Computed values

Calculations on Fe₈Hf₃In (R3m) with r²SCAN yield a magnetic moment of 1.30 μB per atom. With r²SCAN, we obtain for GaNiSrZn₂ (P4/mmm) a nickel site moment of 0.07 μ_B. Calculations on Bi₂CoO₈Pd₃ (P1̄) with r²SCAN+U yield a Bi 6s orbital occupancy per atom of 1.8, a bismuth 6s band centre (filled states only, Fermi level at zero) of -9.03 eV, a Bi 6p orbital occupancy per atom of 1.4, a bismuth 6p band centre (filled states only, Fermi level at zero) of -4.16 eV, a Co 3d orbital occupancy per atom of 7.2 and a cobalt 3d band centre (filled states only, Fermi level at zero) of -2.59 eV. Calculations on Cu₅Mn (C2/m) with r²SCAN yield a ρ × λ (worst axis) of 10.5 ×10⁻¹⁶ Ω m² and a transport spin polarisation of 53 %. With r²SCAN, we obtain for AsCu₂O₇P (Cm) an electron effective mass along the b axis of 3.3 m0, a conduction-band effective mass 10° off the bc-plane normal of 6.6 m0 and a me* (10° from [001]) of 22 m0. Calculations on CsNCl (P21/c) with r²SCAN+rVV10 yield a NN N–N separation of 1.09 Å and a minimum cesium–chlorine bond distance d_min of 3.40 Å. Calculations on La₂Sn₂Zn (C2/m) with r²SCAN yield a modulus of elasticity in shear of 36.0 GPa, a modulus of elasticity in tension of 88.4 GPa, a ν of 0.23, a mass density of 6.75 g/cc, a bulk modulus B of 52.6 GPa and a universal anisotropy of 0.82. With HSE06, we obtain for K3Pm2SmTe6 (C2/m) (remark: 4f levels left out) a theoretical VBM–CBM gap of 1.86 eV. Calculations on KO₆U₂ (F4̄3m) with HSE06 yield a theoretical VBM–CBM gap of 3.00 eV. With r²SCAN+U, we obtain for Li₆O₁₂V₅ (P1) an effective mass of electrons at an angle of 8° to [111̄] of 1.0 m0, an effective mass of electrons at an angle of 4° to [11̄0] of 3.6 m0 and an effective mass of electrons at an angle of 28° to [110] of 19 m0. Calculations on Ag₂Au₄CaMg (R3̄m) with r²SCAN yield a minimum magnesium–gold bond distance d_min of 2.71 Å, a minimum silver–gold bond distance d_min of 2.83 Å and a minimum calcium–gold bond distance d_min of 2.98 Å. Calculations on Ag₂AuMg₃Sc₂ (P4̄m2) with r²SCAN yield a D(EF) of 0.52 per eV per atom. Calculations on As₂Ni₂Y (I4/mmm) with r²SCAN yield a ρ × λ (worst axis) of 17.9 ×10⁻¹⁶ Ω m². With HSE06, we obtain for Am₂O₉Th₃ (I4̄m2) a theoretical smallest direct gap of 1.96 eV. Calculations on C₁₂H₁₇ClO₃ (P1̄) with r²SCAN+rVV10 yield a mean Bader basin volume V_Bader of C of 7.6 Å^3, a mean Bader basin volume V_Bader of H of 6.1 Å^3, a mean Bader basin volume V_Bader of O of 16.8 Å^3 and a mean Bader basin volume V_Bader of Cl of 30.7 Å^3. Calculations on Ag₃Ca₄In (R3̄m) with r²SCAN yield a stiffness coefficient c11 of 72.4 GPa, a stiffness coefficient c12 of 26.0 GPa, a stiffness coefficient c13 of 21.3 GPa, a stiffness coefficient c33 of 81.3 GPa, a stiffness coefficient c44 of 18.7 GPa and a stiffness coefficient c14 of -4.3 GPa. With r²SCAN, we obtain for CuGaPt₄ (C2/m) a L* (CIELAB colour) of 82, an a* value of 1, a CIE 1976 b* coordinate of 6 and a C* (CIELAB color) of 6. Calculations on K2Zn2Te2S (C2/m) with r²SCAN+rVV10 yield an energy above the convex hull of 39 meV atom⁻¹, an energy of cohesion of 2.87 eV per atom, a mass density of 4.07 g/cc and a formation energy with SOC of -0.969 eV per atom. Calculations on AuSn₂Zr (P4/mmm) with r²SCAN yield a Re εr at 633 nm wavelength of -2.8 and an imaginary permittivity ε″ at 633 nm of 23. Calculations on Mo₂NaO₈Pu (I4̄) with r²SCAN yield a K/G of 2.15, a longitudinal elastic wave velocity (vl) of 4.43 km s⁻¹, a vt of 2.37 km s⁻¹, an average elastic wave velocity vm of 2.65 km s⁻¹, a T_Debye of 334 K and a minimum lattice thermal conductivity κ_min of 0.91 W/(m K). Calculations on C₂Fe₂La (Fddd) with r²SCAN yield a 450 nm reflectance of 47 %, a 550 nm reflectance of 50 %, a 633 nm reflectance of 51 % and a 650 nm reflectance of 51 %. With r²SCAN+rVV10, we obtain for Cs₃FTe (Pm3̄m) a volume of 38.5 A^3/atom. With r²SCAN+rVV10, we obtain for AmCl₄La (C2/c) a magnetic moment of 0.00 μB per atom. Calculations on Co₇Rh (P6̄m2) with r²SCAN yield a 450 nm reflectance of 69 %, a 550 nm reflectance of 69 %, a 633 nm reflectance of 66 % and a 650 nm reflectance of 66 %.